With DFT (r2SCAN), we obtain for Ga2CuAsS2 (space group No. 119) (+2% uniaxial strain along [100]) a wavenumber of the lowest-lying optical phonon at the Brillouin zone centre (negative if imaginary) of 72.12 cm-1.
Calculations on Mo2WVSi8 (space group No. 47) with DFT (r2SCAN) yield an enthalpy of formation of -0.41 eV atom⁻¹.